DFT results

According to r2SCAN-D4/SMD//B3LYP-D4, the aqueous cleavage of the Ge-Ge bond of Ge(GeH3)(OH)2-GeH3 (a cluster model of germanium) by two HF (3 additional explicit water molecules, 1 M preassociated etchant, associative pathway) (remark: this method missed its lab check; the change with temperature is unreliable; a lower path may exist; ωB97M-V's barriers for Ge and SiGe are far above those from measured etch rates) has a log10 of the Eyring rate per bond in s⁻¹ (80 °C, 1 mol/L of preassociated etchant) of -8.7. At the LC-ωPBE-D3(BJ)/SMD//B3LYP-D4 level, the aqueous cleavage of the Si-O bond of Si(OH)3-OAl(OH)3⁻ (a cluster model of a silicate of Al) by acid hydrolysis with H3O⁺ (1 M etchant, 3 more waters treated explicitly, associative channel) (remark: this method missed its lab check; the change with temperature is unreliable; the metal has fewer neighbors than in many solids, so may react far more easily than its film; the metal may hold too few waters; forms with a further bridge, which can be much lower, were left out) shows a log10 of the Eyring rate per bond in s⁻¹ (80 °C, 1 mol/L of etchant) of 0.5 and a log10 of the Eyring rate per bond in s⁻¹ (160 °C, 1 mol/L of etchant) of 1.4. According to ωB97M-V/C-PCM//B3LYP-D4, Si(OH)3–OSiH3 + H3O⁺(aq) (Si–O acid hydrolysis, SiO2 cluster model) (no further explicit waters, etchant at 1 mol/L, associative path) (remark: this method missed its lab check; the change with temperature is unreliable; with so few waters the separated reactants lie too high, so the etchant seems too reactive) has a log10 of the Eyring rate per bond in s⁻¹ (80 °C, 1 mol/L of etchant) of 4.3 and a log10 of the Eyring rate per bond in s⁻¹ (160 °C, 1 mol/L of etchant) of 4.9. According to ωB97M-V/C-PCM//B3LYP-D4, aqueous-phase B–O bond scission by H2O in the BF2–OSi(OH)3 cluster model of borosilicate glass (pure water, 3 explicit water molecules added, via the associative pathway) (remark: this method missed its lab check; the change with temperature is unreliable) has a log10 of the Eyring rate per bond in s⁻¹ (80 °C, in pure water) of 7.4 and a log10 of the Eyring rate per bond in s⁻¹ (160 °C, in pure water) of 8.6. According to r2SCAN-D4/SMD//B3LYP-D4, the aqueous cleavage of the Si-Br bond of SiH2(SiH3)-Br (a cluster model of silicon after a halogen's etch) by water (3 further explicit waters, in pure water, associative path) (remark: this method missed its lab check; the change with temperature is unreliable; rough, as its top isn't a saddle) has a log10 of the Eyring rate per bond in s⁻¹ (80 °C, in pure water) of 8.2 and a log10 of the Eyring rate per bond in s⁻¹ (160 °C, in pure water) of 7.8. According to DLPNO-CCSD(T)/CBS//B3LYP-D4 plus ωB97M-V/SMD solvation, the cleavage of the Si-N bond in Si(OH)3-N(SiH3)2 (a Si3N4 model cluster) by aqueous F⁻ (1 M etchant, 3 more waters treated explicitly, associative channel) (remark: this method missed its lab check; the change with temperature is unreliable; ωB97M-V's Si-N barriers are far below those from measured etch rates) has a log10 of the Eyring rate per bond in s⁻¹ (80 °C, 1 mol/L of etchant) of -1.9. At the LC-ωPBE-D3(BJ)/SMD//B3LYP-D4 level, the aqueous cleavage of the Si-O bond of Si(CH3)3-OSiH3 (a cluster model of a low-k organosilicate) by HCl (3 further explicit waters, etchant at 1 mol/L, its parts already together, direct path with no adduct) (remark: this method missed its lab check; the change with temperature is unreliable) shows a log10 of the Eyring rate per bond in s⁻¹ (80 °C, 1 mol/L of preassociated etchant) of -2.0. According to ωB97M-V/C-PCM//B3LYP-D4, the aqueous cleavage of the Si-Ge bond of SiH2(GeH3)-GeH3 (a cluster model of SiGe) by HF with HCl (3 further explicit waters, etchant at 1 mol/L, its parts already together, direct path with no adduct) (remark: this method missed its lab check; the change with temperature is unreliable; ωB97M-V's barriers for Ge and SiGe are far above those from measured etch rates) has a log10 of the Eyring rate per bond in s⁻¹ (80 °C, 1 mol/L of preassociated etchant) of -8.9. At the LC-ωPBE-D3(BJ)/SMD//B3LYP-D4 level, the aqueous cleavage of the Ge-Ge bond of Ge(GeH3)(OH)2-GeH3 (a cluster model of germanium) by HF2⁻ with NH4⁺ (3 further explicit waters, etchant at 1 mol/L, its parts already together, direct path with no adduct) (remark: this method missed its lab check; the change with temperature is unreliable; ωB97M-V's barriers for Ge and SiGe are far above those from measured etch rates) shows a log10 of the Eyring rate per bond in s⁻¹ (80 °C, 1 mol/L of preassociated etchant) of -10.3. According to LC-ωPBE-D3(BJ)/SMD//B3LYP-D4, HCl-induced splitting of Hf(OH)3-OHf(OH)3 (HfO2 model cluster) at its Hf–O bond under aqueous conditions (3 more waters included explicitly, 1 mol dm⁻³ etchant with its components already associated, metal first takes up the new ligand) (remark: this method missed its lab check; the change with temperature is unreliable; the metal has fewer neighbors than in many solids, so may react far more easily than its film; the metal may hold too few waters; ωB97M-V's barriers on metals are below measured ones; forms with a further bridge, which can be much lower, were left out) has a log10 of the Eyring rate per bond in s⁻¹ (80 °C, 1 mol/L of preassociated etchant) of 4.3. At the LC-ωPBE-D3(BJ)/SMD//B3LYP-D4 level, Si-Si oxidation by H2O2(aq) at SiF2-Si (edge of H-passivated Si10 cage, Si(100) cluster model) (multistep oxidation in 1 M etchant with 3 extra explicit solvent waters) (remark: this method missed its lab check; the change with temperature is unreliable) shows a log10 of the Eyring rate per bond in s⁻¹ (80 °C, 1 mol/L of etchant) of 0.1. According to ωB97M-V/C-PCM//B3LYP-D4, Si(OSiH3)3–OH + H2O (aqueous Si–O cleavage, SiO2 cluster model) (pure water, 3 explicit water molecules added, via the associative pathway) (remark: this method missed its lab check; the change with temperature is unreliable) has a log10 of the Eyring rate per bond in s⁻¹ (80 °C, in pure water) of -1.6 and a log10 of the Eyring rate per bond in s⁻¹ (160 °C, in pure water) of -0.7. At the r2SCAN-D4/SMD//B3LYP-D4 level, the HF-assisted H2O2 oxidation of the Si-Si bond of the Si model cluster SiH(SiH3)2-SiH3 in aqueous solution (extra explicit H2O: 3, etchant: 1 M and preassociated, oxidation: multistep) (remark: this method missed its lab check; the change with temperature is unreliable) shows a log10 of the Eyring rate per bond in s⁻¹ (80 °C, 1 mol/L of preassociated etchant) of -2.7. At the LC-ωPBE-D3(BJ)/SMD//B3LYP-D4 level, Ge-H bond oxidation by H2O2 in water (SiGe cluster model Ge(SiH3)3-H) (one-step oxidation, [etchant] = 1 M, 3 extra explicit H2O) (remark: this method missed its lab check; the change with temperature is unreliable; B3LYP-D4 and ωB97M-V disagree, so the saddle may be misplaced; ωB97M-V's barriers for Ge and SiGe are far above those from measured etch rates) shows a log10 of the Eyring rate per bond in s⁻¹ (80 °C, 1 mol/L of etchant) of -15.7. According to PBE0-D3(BJ)/SMD//B3LYP-D4, the splitting of SiH2(OH)-Si(SiH3)(GeH3)2 (a cluster standing in for SiGe) at its Si-Si bond by HF in water (1 M etchant, 3 more waters treated explicitly, associative channel) (remark: this method missed its lab check; the change with temperature is unreliable) has a log10 of the Eyring rate per bond in s⁻¹ (80 °C, 1 mol/L of etchant) of 1.5. According to LC-ωPBE-D3(BJ)/SMD//B3LYP-D4, the aqueous cleavage of the Si-O bond of Si(CH3)3-OSi(OH)3 (a cluster model of a silylated oxide or low-k film) by HF2⁻ with NH4⁺ (3 additional explicit water molecules, 1 M preassociated etchant, direct pathway without adduct formation) (remark: this method missed its lab check; the change with temperature is unreliable) has a log10 of the Eyring rate per bond in s⁻¹ (80 °C, 1 mol/L of preassociated etchant) of -0.5. According to PBE0-D3(BJ)/SMD//B3LYP-D4, the aqueous cleavage of the Ge-O bond of Ge(OH)3-OSiH3 (a cluster model of SiGe's oxide) by acetic acid (1 M etchant, 3 more waters treated explicitly, associative channel) (remark: this method missed its lab check; the change with temperature is unreliable) has a log10 of the Eyring rate per bond in s⁻¹ (80 °C, 1 mol/L of etchant) of 3.0. At the r2SCAN-D4/SMD//B3LYP-D4 level, the Si-Si cleavage step in aqueous HF2⁻ etching of the silicon beneath the native oxide (modeled with the Si(OSiH3)2(SiH3)-SiH3 cluster) (1 M etchant, 3 more waters treated explicitly, associative channel) (remark: this method missed its lab check; the change with temperature is unreliable; B3LYP-D4 and ωB97M-V disagree, so the saddle may be misplaced) shows a log10 of the Eyring rate per bond in s⁻¹ (80 °C, 1 mol/L of etchant) of 2.5. According to ωB97M-V/C-PCM//B3LYP-D4, the aqueous-phase reaction of F⁻ with GeH(SiH3)2-H (SiGe cluster model) that breaks the Ge-H bond (microsolvated by 3 additional H2O, c(etchant) = 1 mol/L, direct path without an adduct) (remark: this method missed its lab check; the change with temperature is unreliable; ωB97M-V's barriers for Ge and SiGe are far above those from measured etch rates) has a log10 of the Eyring rate per bond in s⁻¹ (80 °C, 1 mol/L of etchant) of -15.6. At the LC-ωPBE-D3(BJ)/SMD//B3LYP-D4 level, the GeH2(SiH3)-SiH3 + HO2⁻ reaction in aqueous solution (Ge–Si bond oxidation, SiGe cluster model) (multistep oxidation in 1 M etchant with 2 extra explicit solvent waters) (remark: this method missed its lab check; the change with temperature is unreliable; ωB97M-V's barriers for Ge and SiGe are far above those from measured etch rates) shows a log10 of the Eyring rate per bond in s⁻¹ (80 °C, 1 mol/L of etchant) of 0.5. According to LC-ωPBE-D3(BJ)/SMD//B3LYP-D4, the aqueous cleavage of the Si-N bond of Si(CH3)(OH)2-NHSiH3 (a cluster model of SiCN) by HF with H3O⁺ (3 further explicit waters, etchant at 1 mol/L, its parts already together, associative path) (remark: this method missed its lab check; the change with temperature is unreliable; ωB97M-V's Si-N barriers are far below those from measured etch rates) has a log10 of the Eyring rate per bond in s⁻¹ (80 °C, 1 mol/L of preassociated etchant) of 7.8. At the ωB97M-V/C-PCM//B3LYP-D4 level, the aqueous cleavage of the Si-N bond of Si(SiH3)(NH2)2-NHSiH3 (a cluster model of silicon-rich nitride) by F⁻ (3 further explicit waters, etchant at 1 mol/L, associative path) (remark: this method missed its lab check; the change with temperature is unreliable; the vibrations don't confirm a saddle; ωB97M-V's Si-N barriers are far below those from measured etch rates) shows a log10 of the Eyring rate per bond in s⁻¹ (80 °C, 1 mol/L of etchant) of -1.3. At the LC-ωPBE-D3(BJ)/SMD//B3LYP-D4 level, aqueous-phase Si–H scission of SiHF2-H by the HF2⁻ ion (1 M etchant, 3 more waters treated explicitly, associative channel) (remark: this method missed its lab check; the change with temperature is unreliable) shows a log10 of the Eyring rate per bond in s⁻¹ (80 °C, 1 mol/L of etchant) of 5.6. At the LC-ωPBE-D3(BJ)/SMD//B3LYP-D4 level, the aqueous cleavage of the Si-N bond of SiH-NH at a corner of the cage Si4(NH)6, whose other corners bear H (a cluster model of silicon nitride) by acid hydrolysis with H3O⁺ (1 M etchant, 3 more waters treated explicitly, associative channel) (remark: this method missed its lab check; the change with temperature is unreliable; rough, as its top isn't a saddle; ωB97M-V's Si-N barriers are far below those from measured etch rates) shows a log10 of the Eyring rate per bond in s⁻¹ (80 °C, 1 mol/L of etchant) of 12.0 and a log10 of the Eyring rate per bond in s⁻¹ (160 °C, 1 mol/L of etchant) of 11.4. According to LC-ωPBE-D3(BJ)/SMD//B3LYP-D4, the aqueous cleavage of the Si-O bond of SiH2(OSiH3)-OSiH3 (a cluster model of hydrogen silsesquioxane) by acid hydrolysis with H3O⁺ (1 M etchant, 3 more waters treated explicitly, associative channel) (remark: this method missed its lab check; the change with temperature is unreliable; probably too high, as the hydronium must stay beside the bond) has a log10 of the Eyring rate per bond in s⁻¹ (80 °C, 1 mol/L of etchant) of -0.7 and a log10 of the Eyring rate per bond in s⁻¹ (160 °C, 1 mol/L of etchant) of 0.0. According to r2SCAN-D4/SMD//B3LYP-D4, F⁻-mediated splitting of Si(OH)3-OSiH3 (SiO2 model cluster) at its Si–O bond under aqueous conditions (1 M etchant, 3 more waters treated explicitly, associative channel) (remark: this method missed its lab check; the change with temperature is unreliable) has a log10 of the Eyring rate per bond in s⁻¹ (80 °C, 1 mol/L of etchant) of 4.1. At the PBE0-D3(BJ)/SMD//B3LYP-D4 level, the aqueous Si(OH)3-CH2SiH3 + F⁻ reaction (Si-C cleavage, SiC or SiCO cluster model) (1 further explicit water, etchant at 1 mol/L, associative path) (remark: this method missed its lab check; the change with temperature is unreliable; B3LYP-D4 and ωB97M-V disagree, so the saddle may be misplaced; with so few waters the separated reactants lie too high, so the etchant seems too reactive) shows a log10 of the Eyring rate per bond in s⁻¹ (80 °C, 1 mol/L of etchant) of -3.0. At the ωB97M-V/C-PCM//B3LYP-D4 level, the breaking of the Hf-O bond in a cluster model of HfO2, Hf(OH)3-OHf(OH)3, on reaction with OH⁻ in the aqueous phase (3 extra explicit H2O, [etchant] = 1 M, hydrolysis pathway) (remark: this method missed its lab check; the change with temperature is unreliable; the metal has fewer neighbors than in many solids, so may react far more easily than its film; the metal may hold too few waters; ωB97M-V's barriers on metals are below measured ones; forms with a further bridge, which can be much lower, were left out) shows a log10 of the Eyring rate per bond in s⁻¹ (80 °C, 1 mol/L of etchant) of 3.8. At the r2SCAN-D4/SMD//B3LYP-D4 level, the aqueous oxidation of the Si-Si bond of Si(SiH3)(OH)2-SiH3 (a cluster model of silicon) by peracetic acid with HF (extra explicit H2O: 3, etchant: 1 M and preassociated, oxidation: multistep) (remark: this method missed its lab check; the change with temperature is unreliable) shows a log10 of the Eyring rate per bond in s⁻¹ (80 °C, 1 mol/L of preassociated etchant) of 2.7. At the DLPNO-CCSD(T)/CBS//B3LYP-D4 plus ωB97M-V/SMD solvation level, the aqueous cleavage of the Si-O bond of SiF3-OSiH3 (a cluster model of SiO2) by two HF (3 further explicit waters, etchant at 1 mol/L, its parts already together, associative path) (remark: this method missed its lab check; the change with temperature is unreliable) shows a log10 of the Eyring rate per bond in s⁻¹ (80 °C, 1 mol/L of preassociated etchant) of 4.9. According to PBE0-D3(BJ)/SMD//B3LYP-D4, the aqueous cleavage of the Si-H bond of Si(OSiH3)3-H (a cluster model of silicon's native oxide) by HF with HCl (3 additional explicit water molecules, 1 M preassociated etchant, associative pathway) (remark: this method missed its lab check; the change with temperature is unreliable) has a log10 of the Eyring rate per bond in s⁻¹ (80 °C, 1 mol/L of preassociated etchant) of -2.9. At the ωB97M-V/C-PCM//B3LYP-D4 level, the aqueous cleavage of the Si-O bond of SiH3-OSiH3 (a cluster model of hydrogen silsesquioxane) by F⁻ (3 further explicit waters, etchant at 1 mol/L, associative path) (remark: this method missed its lab check; the change with temperature is unreliable; rough, as its top isn't a saddle) shows a log10 of the Eyring rate per bond in s⁻¹ (80 °C, 1 mol/L of etchant) of 1.4.